Within r2SCAN with a full core hole, a random O atom in amorphous In-Ga oxide (In:Ga = 1:2) (defect-free) (remark: such values missed their lab check; a learned potential made the glass) is found to have a site-to-site scatter of the normalized first moment of the O K-edge absorption spectrum (1σ, 64 sites) of 0.32 eV, an O K-edge XAS centroid (528–548 eV, 1 eV broadening, calibrated to the measured ZnO peak, averaged over the 12 O sites bonded to 3 Ga) of 538.91 eV, a center of gravity of the O K-edge absorption between 528 and 548 eV, averaged over the 16 sites with 2 In and 1 Ga nearest neighbors (1 eV broadening, calibrated against the experimental ZnO peak) of 538.47 eV, a center of gravity of the O K-edge absorption between 528 and 548 eV, averaged over the 8 sites with 2 In and 2 Ga nearest neighbors (1 eV broadening, calibrated against the experimental ZnO peak) of 538.54 eV, a center of gravity of the O K-edge absorption between 528 and 548 eV, averaged over the 4 sites with 3 In and 1 Ga nearest neighbors (1 eV broadening, calibrated against the experimental ZnO peak) of 538.57 eV and a center of gravity of the O K-edge absorption between 528 and 548 eV, averaged over the 21 sites with 1 In and 2 Ga nearest neighbors (1 eV broadening, calibrated against the experimental ZnO peak) of 538.77 eV.